Simulation summary

Q: What does DFT-HSE06 give for an O vacancy with added F near the interface of monoclinic HfO2(001) on amorphous SiO2 (5.9 Å into the monoclinic HfO2 from interface 1) (remark: one site in one model; shallow levels aren't counted)?
A: The q_stable at E_F = E_VBM of monoclinic HfO2 is 1 e and the stable charge with the Fermi level at the CBM of monoclinic HfO2 is -1 e.